r2SCAN predicts that the (120) face of YAlN$_{2}$ in Pna2$_{1}$ has a surface formation energy of 1.63 J/m^2.
r2SCAN predicts that the (001) face of SrCa$_{2}$Ti$_{2}$O$_{7}$ in I4/mmm has a surface formation energy of 1.10 J/m^2.
r2SCAN gives the (103) face of ScTi$_{9}$N$_{9}$ in P$\bar{1}$ a surface formation energy of 1.55 J/m^2.
r²SCAN+rVV10 gives the (221) face of Heusler MgNi$_{2}$Sb (spin-restricted) (remark: perhaps lowered by a distortion) a surface formation energy of 1.14 J/m^2.
r2SCAN gives the (110) surface of MgCd2O3 in Cmc21 a surface formation energy of 1.12 J/m^2.
r2SCAN gives the (110) surface of Y4GaGe3 in Pmm2 a surface formation energy of 1.11 J/m^2.
r2SCAN gives the (100) face of Sc$_{6}$Rh$_{2}$In in Immm a surface formation energy of 1.20 J/m^2.
r2SCAN predicts that the (103) face of HfMoTc in Imma has a surface formation energy of 2.81 J/m^2.